Simulation summary

Crystal	Symmetry	experiment	Method	Calculated band gap [eV]
In<sub>2</sub>S<sub>3</sub> (diindium trisulfide)	C2/m	In2S3 (β, I41/amd): band gap = 2.0 eV	r²SCAN	0.92
Li<sub>3</sub>Tl<sub>3</sub>MnCl<sub>8</sub>	R-3m	-	HSE	2.87